Crystal	Case	Method	Remark	net Ru atom uptake per ALD cycle at 200 °C [atoms/nm²]	net Ru atom uptake per ALD cycle at 300 °C [atoms/nm²]
thermal ALD cycle RuH2(PF3)4/purge/O2/purge/H2/purge for Ru growth on Ru(0001)	doses: 10 Pa for 2 s then 100 Pa for 10 s then 100 Pa for 10 s, with 5 s purges	a mean-field microkinetic model on rev-vdW-DF2 (worse than guessing on published processes)	this model missed its lab check; unlimited, CVD-like growth from an endless supply of gas	0.19	0.30